First-principles data

According to rMS-RPBEl, a (100) slab of AgAl in P4/mmm (12.8 Å film) has a vacuum work function of 3.99 eV.

According to r2SCAN, Mg2CdHgSe4 in Cm has a hole effective mass (harmonic mean over directions) of 0.391 m_e, a G_VRH of 16.04 GPa, a Young's modulus (Voigt–Reuss–Hill average) of 43.50 GPa, a mixing enthalpy with respect to Cm MgCdSe2 and Cm MgHgSe2 of 0.569 meV/atom, an isotropic Poisson ratio (VRH) of 0.356 and a longitudinal sound velocity v_l (polycrystalline) of 3.756 km s⁻¹.

According to BEEF-vdW, Cu3SbS4 in Pmn21 (remark: doubtful: the average over energy may be far from the value at the Fermi level itself, and can even change the other way) has an average DOS within approximately ±0.4 eV of the Fermi level of 0.261 states/eV per atom.

At the evGW0@r²SCAN level, CsRb3Ba4As2Sb2 in I4mm shows a theoretical E_gap of 1.60 eV.

According to HSE06, Ca2C3 in Pnnm has a G_VRH of 14.29 GPa, a Young's modulus (Voigt–Reuss–Hill average) of 39.93 GPa, an isotropic Poisson ratio (VRH) of 0.397, a longitudinal sound velocity v_l (polycrystalline) of 6.100 km s⁻¹, a speed of sound (shear waves, polycrystal) of 2.521 km s⁻¹ and a Debye temperature Θ_D from the average sound velocity of 329.2 K.

According to HSEsol, Hf2CoCu3Al2 in P3m1 has an average DOS within approximately ±0.4 eV of the Fermi level of 0.385 states/eV per atom.

According to HSE06, a (110) slab of In5Sn6 in C2/m (16.2 Å film) has a vacuum work function of 4.09 eV.

At the PET-OMat-S (machine-learned potential) level, Fe4Pt3Ni in P4/mmm shows a G_VRH of 114.0 GPa, a Young's modulus (Voigt–Reuss–Hill average) of 287.6 GPa, a C11 of 402.8 GPa, a C12 of 61.20 GPa, a C13 of 148.7 GPa and a C33 of 292.4 GPa.

At the rVV10 level, a neutral missing Cl atom in Zr2Br5Cl in Amm2 (32-atom cell, from the pure elements) shows an energy of formation of 4.27 eV.

According to r2SCAN, a neutral missing Ba atom in BaMgO2 in P3121 (36-atom cell) has an avg. 1NN radial relaxation around the defect (+ outward, − inward) of 0.308 angstrom and a largest displacement magnitude among host-lattice atoms of 0.341 angstrom.

According to HSE06, the (11-20) surface of GaAl3BAs5 in R3m (5.8 Å film) has a theoretical E_gap of 0.44 eV.

According to r2SCAN, Nb substituting for Al (site 3 of 3) in Al4CO4 in Cmc21 (6.25% Nb) has a net spin magnetization integrated over the cell of 2 μB.

At the r2SCAN level, a (11-20) slab of ZnInAsTe in R3m (6.4 Å film) shows a γ_surf of 0.49 J/m^2.

According to SCAN+rVV10, a neutral missing Te atom in Zr2N2Te in P-3m1 (30-atom cell, from the pure elements) (remark: doubtful: it includes the strain energy of another functional's geometry) has an energy of formation of 2.34 eV.

According to PET-OMat-S (machine-learned potential), a neutral In vacancy (site 3 of 3) in In3GaAl4As8 in Cm (32-atom cell, from the pure elements) has an energy of formation of 2.98 eV.

According to LDA, a (010) slab of FeNi5 in Cmmm (15.6 Å film) (remark: doubtful: it includes the strain energy of another functional's geometry) has a γ_surf of 3.15 J/m^2.

According to r2SCAN, a (11-20) slab of WRuB4 in P-6m2 (5.8 Å film) has an average DOS within approximately ±0.2 eV of the Fermi level of 0.402 states/eV per atom.

According to PBEsol+D3(BJ), Li14P2N6O3 in P-3 has a theoretical widest band gap in the vicinity of the Fermi level of 3.828 eV and a theoretical energy separation between the highest filled and lowest empty states of 3.828 eV.

According to r2SCAN, La2Hf2O5Se2 in I4/mmm has a conduction-band effective mass of 0.61 m_e.

At the PBEsol+SOC level, TaRh in Pmma (remark: without LO-TO splitting) shows an ω_max(Γ) of 211 1/cm.

At the PBEsol level, Mg4AuCu2Ga in C2/m shows an average DOS within approximately ±0.4 eV of the Fermi level of 0.295 states/eV per atom.

According to PBEsol, a neutral Ir vacancy (4-fold site) in CaIr2Sn2 in P4/nmm (30-atom cell, from the pure elements) has an energy of formation of 0.54 eV.

According to PBEsol+D3, Pb substituting for Sn in BaLa2SnO6 in P21/c (1 in 4) (remark: doubtful: it includes the strain energy of another functional's geometry) has a ΔE_sub of 2.52 eV.

At the r²SCAN+SOC level, a (010) slab of NbVMo2B4 in Amm2 (7.9 Å film) (remark: doubtful: it includes the strain energy of another functional's geometry) shows a γ_surf of 4.09 J/m^2.

According to r2SCAN, a neutral Au vacancy in Nb3Au in Pm-3n (32-atom cell, Au-rich) has an energy of formation of 3.59 eV.

According to r²SCAN+SOC, a (100) slab of SrIn2Bi in Pmmn (9.7 Å film) (remark: doubtful: it includes the strain energy of another functional's geometry) has a γ_surf of 0.43 J/m^2.

At the PBEsol level, a (10-11) slab of SrLa2 in P-3m1 (12.4 Å film) shows a vacuum work function of 2.77 eV.

According to MACE-MPA-0 (machine-learned potential), Ca3PdAl3Ge2 in P-62m has a C44 of 52.50 GPa, an isotropic Poisson ratio (VRH) of 0.236, a longitudinal sound velocity v_l (polycrystalline) of 5.422 km s⁻¹, a speed of sound (shear waves, polycrystal) of 3.186 km s⁻¹ and a Debye temperature Θ_D from the average sound velocity of 382.4 K.

According to r²SCAN+rVV10, the (001) surface of MgScNi in Cmcm (5.7 Å film) has a γ_surf of 1.50 J/m^2.

According to HISS, YZrN2 in P4/mmm has an average DOS within approximately ±0.4 eV of the Fermi level of 0.191 states/eV per atom.

According to HSE06, a substitutional F impurity at the O site (site 3 of 8) in NbTi3O8 in Cm (1 in 24) has an average DOS within approximately ±0.4 eV of the Fermi level of 0.301 states/eV per atom.

At the PBEsol level, Au3Sn2 in Fdd2 shows a cell volume per atom of 20.5 Å³ per atom.